Simulation summary

Cs2Cd(SeO3)2 [R-3m, #166]; r2SCAN; O c-axis RMS displacement at 298 K: 0.142 Å; 298 K rms displacement ⟨u_⊥c²⟩^(1/2) of oxygen atoms: 0.121 Å